Computed values

r2SCAN+rVV10 gives BaCuScTe3 (space group Cmcm) a 5s-projected electron count per Te site in the occupied bands of 1.8, a barycentre of the filled part of the Te 5s band referenced to the valence band edge Ev of -11.25 eV, a 5p-projected electron count per Te site in the occupied bands of 5.0 and a barycentre of the filled part of the Te 5p band referenced to the valence band edge Ev of -2.88 eV.

r2SCAN gives orthorhombic YCoC2 (space group #38) a 4d-projected electron count per Y site in the occupied bands of 1.9, an yttrium 4d band centre (filled states only, Fermi level at zero) of -3.81 eV, a 3d-projected electron count per Co site in the occupied bands of 7.8, a cobalt 3d band centre (filled states only, Fermi level at zero) of -1.85 eV, a 2p-projected electron count per C site in the occupied bands of 3.3 and a carbon 2p band centre (filled states only, Fermi level at zero) of -5.16 eV.

r2SCAN gives rhombohedral Cs2ScTe3O12 (space group #166) a 5p-projected electron count per Cs site in the occupied bands of 6.0, a cesium 5p band centre (filled states only, Fermi level at zero) of -5.67 eV, a 3d-projected electron count per Sc site in the occupied bands of 1.2, a scandium 3d band centre (filled states only, Fermi level at zero) of -2.54 eV, a 5s-projected electron count per Te site in the occupied bands of 0.6 and a tellurium 5s band centre (filled states only, Fermi level at zero) of -9.57 eV.

r2SCAN gives orthorhombic MnNi2Ge3 (space group #65) a 3d-projected electron count per Mn site in the occupied bands of 5.8, a manganese 3d band centre (filled states only, Fermi level at zero) of -2.81 eV, a 3d-projected electron count per Ni site in the occupied bands of 8.9, a nickel 3d band centre (filled states only, Fermi level at zero) of -2.49 eV, a 4s-projected electron count per Ge site in the occupied bands of 1.5 and a germanium 4s band centre (filled states only, Fermi level at zero) of -9.16 eV.

r2SCAN predicts that cubic Ga2O3 (space group #206) has a 4s-projected electron count per Ga site in the occupied bands of 0.5, a barycentre of the filled part of the Ga 4s band referenced to the valence band edge Ev of -5.56 eV, a 4p-projected electron count per Ga site in the occupied bands of 0.7, a barycentre of the filled part of the Ga 4p band referenced to the valence band edge Ev of -3.36 eV, a 2p-projected electron count per O site in the occupied bands of 4.9 and a barycentre of the filled part of the O 2p band referenced to the valence band edge Ev of -2.39 eV.

r2SCAN predicts that orthorhombic Ti5VMn6 (space group #71) has a 3d-projected electron count per Ti site in the occupied bands of 3.0, a titanium 3d band centre (filled states only, Fermi level at zero) of -1.79 eV, a 3d-projected electron count per V site in the occupied bands of 3.9, a vanadium 3d band centre (filled states only, Fermi level at zero) of -1.96 eV, a 3d-projected electron count per Mn site in the occupied bands of 5.9 and a manganese 3d band centre (filled states only, Fermi level at zero) of -2.02 eV.

r2SCAN gives hexagonal LaNiIr (space group #187) a 5d-projected electron count per La site in the occupied bands of 2.1, a lanthanum 5d band centre (filled states only, Fermi level at zero) of -2.54 eV, a 4f-projected electron count per La site in the occupied bands of 0.2, a lanthanum 4f band centre (filled states only, Fermi level at zero) of -1.62 eV, a 3d-projected electron count per Ni site in the occupied bands of 8.8 and a nickel 3d band centre (filled states only, Fermi level at zero) of -1.74 eV.

r2SCAN gives tetragonal La2CoGa7 (space group #115) a 5d-projected electron count per La site in the occupied bands of 2.2, a lanthanum 5d band centre (filled states only, Fermi level at zero) of -2.68 eV, a 4f-projected electron count per La site in the occupied bands of 0.2, a lanthanum 4f band centre (filled states only, Fermi level at zero) of -1.65 eV, a 3d-projected electron count per Co site in the occupied bands of 7.7 and a cobalt 3d band centre (filled states only, Fermi level at zero) of -2.59 eV.

r2SCAN predicts that SrThNb2O8 (space group I-4) has a 6d-projected electron count per Th site in the occupied bands of 1.3, a barycentre of the filled part of the Th 6d band referenced to the valence band edge Ev of -2.96 eV, a 5f-projected electron count per Th site in the occupied bands of 0.6, a barycentre of the filled part of the Th 5f band referenced to the valence band edge Ev of -1.83 eV, a 4d-projected electron count per Nb site in the occupied bands of 2.6 and a barycentre of the filled part of the Nb 4d band referenced to the valence band edge Ev of -3.08 eV.

r2SCAN gives tetragonal NiRhPtZn (space group #119) a 3d-projected electron count per Ni site in the occupied bands of 8.7, a nickel 3d band centre (filled states only, Fermi level at zero) of -2.25 eV, a 4d-projected electron count per Rh site in the occupied bands of 8.5, a rhodium 4d band centre (filled states only, Fermi level at zero) of -2.37 eV, a 5d-projected electron count per Pt site in the occupied bands of 9.2 and a platinum 5d band centre (filled states only, Fermi level at zero) of -3.44 eV.

r2SCAN predicts that monoclinic ErScO2Te (space group #11) has a 5s-projected electron count per Te site in the occupied bands of 1.7, a barycentre of the filled part of the Te 5s band referenced to the valence band edge Ev of -10.79 eV, a 5p-projected electron count per Te site in the occupied bands of 4.8 and a barycentre of the filled part of the Te 5p band referenced to the valence band edge Ev of -2.20 eV.

r2SCAN predicts that orthorhombic Nb12SnSb3 (space group #47) has a 5s-projected electron count per Sb site in the occupied bands of 1.3, an antimony 5s band centre (filled states only, Fermi level at zero) of -10.53 eV, a 5p-projected electron count per Sb site in the occupied bands of 3.3 and an antimony 5p band centre (filled states only, Fermi level at zero) of -4.12 eV.

r2SCAN gives tetragonal YCo2GeB (space group #107) a 4p-projected electron count per Ge site in the occupied bands of 3.0, a germanium 4p band centre (filled states only, Fermi level at zero) of -3.51 eV, a 2p-projected electron count per B site in the occupied bands of 2.6 and a boron 2p band centre (filled states only, Fermi level at zero) of -3.42 eV.

r2SCAN gives cubic TiTaZn4 (space group #216) a 3d-projected electron count per Ti site in the occupied bands of 3.2, a titanium 3d band centre (filled states only, Fermi level at zero) of -1.29 eV, a 5d-projected electron count per Ta site in the occupied bands of 4.6, a tantalum 5d band centre (filled states only, Fermi level at zero) of -1.77 eV, a 3d-projected electron count per Zn site in the occupied bands of 9.9 and a zinc 3d band centre (filled states only, Fermi level at zero) of -7.58 eV.

r2SCAN predicts that cubic LaAuSn (space group #216) has a 5s-projected electron count per Sn site in the occupied bands of 1.5, a barycentre of the filled part of the Sn 5s band referenced to the valence band edge Ev of -7.11 eV, a 5p-projected electron count per Sn site in the occupied bands of 2.9 and a barycentre of the filled part of the Sn 5p band referenced to the valence band edge Ev of -1.87 eV.

r2SCAN+U predicts that rhombohedral KFe(CO3)2 (space group #148) has a 3p-projected electron count per K site in the occupied bands of 6.0, a barycentre of the filled part of the K 3p band referenced to the valence band edge Ev of -11.16 eV, a 3d-projected electron count per Fe site in the occupied bands of 5.6, a barycentre of the filled part of the Fe 3d band referenced to the valence band edge Ev of -5.93 eV, a 2p-projected electron count per C site in the occupied bands of 1.4 and a barycentre of the filled part of the C 2p band referenced to the valence band edge Ev of -6.14 eV.

r2SCAN predicts that Ba2TcF8 (space group C2/m) has a 5p-projected electron count per Ba site in the occupied bands of 5.9, a barycentre of the filled part of the Ba 5p band referenced to the valence band edge Ev of -10.30 eV, a 4d-projected electron count per Tc site in the occupied bands of 4.5, a barycentre of the filled part of the Tc 4d band referenced to the valence band edge Ev of -3.29 eV, a 2p-projected electron count per F site in the occupied bands of 5.7 and a barycentre of the filled part of the F 2p band referenced to the valence band edge Ev of -3.57 eV.

r2SCAN gives monoclinic Sc2Zr4N3S3 (space group #15) a 3d-projected electron count per Sc site in the occupied bands of 1.7, a scandium 3d band centre (filled states only, Fermi level at zero) of -3.68 eV, a 4d-projected electron count per Zr site in the occupied bands of 2.7, a zirconium 4d band centre (filled states only, Fermi level at zero) of -3.66 eV, a 2p-projected electron count per N site in the occupied bands of 4.1 and a nitrogen 2p band centre (filled states only, Fermi level at zero) of -5.28 eV.

r2SCAN gives Zr3Pt2CuAl3 (space group P-62m) a 4d-projected electron count per Zr site in the occupied bands of 3.0, a zirconium 4d band centre (filled states only, Fermi level at zero) of -2.72 eV, a 5d-projected electron count per Pt site in the occupied bands of 8.9, a platinum 5d band centre (filled states only, Fermi level at zero) of -4.31 eV, a 3d-projected electron count per Cu site in the occupied bands of 9.6 and a copper 3d band centre (filled states only, Fermi level at zero) of -4.20 eV.

r2SCAN gives orthorhombic Ti4PtZn3 (space group #51) a 3d-projected electron count per Ti site in the occupied bands of 3.1, a titanium 3d band centre (filled states only, Fermi level at zero) of -1.66 eV, a 5d-projected electron count per Pt site in the occupied bands of 8.9, a platinum 5d band centre (filled states only, Fermi level at zero) of -4.07 eV, a 3d-projected electron count per Zn site in the occupied bands of 9.9 and a zinc 3d band centre (filled states only, Fermi level at zero) of -7.37 eV.

r2SCAN predicts that CaLa2Au (space group Cmcm) has a 5d-projected electron count per La site in the occupied bands of 2.6, a lanthanum 5d band centre (filled states only, Fermi level at zero) of -1.25 eV, a 4f-projected electron count per La site in the occupied bands of 0.1, a lanthanum 4f band centre (filled states only, Fermi level at zero) of -1.54 eV, a 5d-projected electron count per Au site in the occupied bands of 9.5 and a gold 5d band centre (filled states only, Fermi level at zero) of -5.04 eV.

r2SCAN gives hexagonal Ta4GaC2P (space group #187) a 5d-projected electron count per Ta site in the occupied bands of 3.9, a tantalum 5d band centre (filled states only, Fermi level at zero) of -4.02 eV, a 4s-projected electron count per Ga site in the occupied bands of 1.2, a gallium 4s band centre (filled states only, Fermi level at zero) of -6.89 eV, a 4p-projected electron count per Ga site in the occupied bands of 2.2 and a gallium 4p band centre (filled states only, Fermi level at zero) of -3.34 eV.

r2SCAN+U predicts that monoclinic Bi2CoPdO6 (space group #14) has a 4d-projected electron count per Pd site in the occupied bands of 8.0, a barycentre of the filled part of the Pd 4d band referenced to the valence band edge Ev of -4.06 eV, a 2p-projected electron count per O site in the occupied bands of 5.0 and a barycentre of the filled part of the O 2p band referenced to the valence band edge Ev of -3.36 eV.

r2SCAN+rVV10 gives tetragonal Pb2IBrF2 (space group #99) a 4p-projected electron count per Br site in the occupied bands of 5.4, a barycentre of the filled part of the Br 4p band referenced to the valence band edge Ev of -1.61 eV, a 2p-projected electron count per F site in the occupied bands of 5.6 and a barycentre of the filled part of the F 2p band referenced to the valence band edge Ev of -4.12 eV.

r2SCAN predicts that monoclinic NaVTeO5 (space group #14) has a 3d-projected electron count per V site in the occupied bands of 3.0, a barycentre of the filled part of the V 3d band referenced to the valence band edge Ev of -3.16 eV, a 5s-projected electron count per Te site in the occupied bands of 1.4, a barycentre of the filled part of the Te 5s band referenced to the valence band edge Ev of -8.02 eV, a 5p-projected electron count per Te site in the occupied bands of 1.8 and a barycentre of the filled part of the Te 5p band referenced to the valence band edge Ev of -4.40 eV.

r2SCAN gives ScPd5S (space group P4/mmm) a 3d-projected electron count per Sc site in the occupied bands of 1.6, a scandium 3d band centre (filled states only, Fermi level at zero) of -3.08 eV, a 4d-projected electron count per Pd site in the occupied bands of 9.3, a palladium 4d band centre (filled states only, Fermi level at zero) of -3.22 eV, a 3p-projected electron count per S site in the occupied bands of 4.4 and a sulfur 3p band centre (filled states only, Fermi level at zero) of -5.92 eV.

r2SCAN predicts that orthorhombic BiCuSnS4 (space group #74) has a 6s-projected electron count per Bi site in the occupied bands of 2.0, a bismuth 6s band centre (filled states only, Fermi level at zero) of -10.07 eV, a 6p-projected electron count per Bi site in the occupied bands of 2.2, a 3d-projected electron count per Cu site in the occupied bands of 9.7, a copper 3d band centre (filled states only, Fermi level at zero) of -1.82 eV and a 5s-projected electron count per Sn site in the occupied bands of 1.3.

r2SCAN predicts that trigonal PdPt2Ga6 (space group #164) has a 4d-projected electron count per Pd site in the occupied bands of 9.2, a palladium 4d band centre (filled states only, Fermi level at zero) of -3.92 eV, a 5d-projected electron count per Pt site in the occupied bands of 8.9, a platinum 5d band centre (filled states only, Fermi level at zero) of -4.04 eV, a 4s-projected electron count per Ga site in the occupied bands of 1.1 and a gallium 4s band centre (filled states only, Fermi level at zero) of -6.75 eV.

r2SCAN predicts that tetragonal YSc4Mg (space group #123) has a 4d-projected electron count per Y site in the occupied bands of 2.2, an yttrium 4d band centre (filled states only, Fermi level at zero) of -1.10 eV, a 3d-projected electron count per Sc site in the occupied bands of 1.9 and a scandium 3d band centre (filled states only, Fermi level at zero) of -0.84 eV.

r2SCAN+rVV10 predicts that BaAu2GeSe4 (space group I222) has a 4p-projected electron count per Ge site in the occupied bands of 2.3, a 4p-projected electron count per Se site in the occupied bands of 4.7 and a barycentre of the filled part of the Se 4p band referenced to the valence band edge Ev of -3.42 eV.

r2SCAN+rVV10 gives monoclinic K2CeSe3 (space group #12) a 3p-projected electron count per K site in the occupied bands of 6.0, a barycentre of the filled part of the K 3p band referenced to the valence band edge Ev of -12.61 eV, a 5d-projected electron count per Ce site in the occupied bands of 2.1, a 4f-projected electron count per Ce site in the occupied bands of 1.0, a barycentre of the filled part of the Ce 4f band referenced to the valence band edge Ev of -0.32 eV and a 4p-projected electron count per Se site in the occupied bands of 4.8.

r2SCAN predicts that cubic Ta3Ru (space group #223) has a 5d-projected electron count per Ta site in the occupied bands of 4.0, a tantalum 5d band centre (filled states only, Fermi level at zero) of -2.25 eV, a 4d-projected electron count per Ru site in the occupied bands of 7.2 and a ruthenium 4d band centre (filled states only, Fermi level at zero) of -2.69 eV.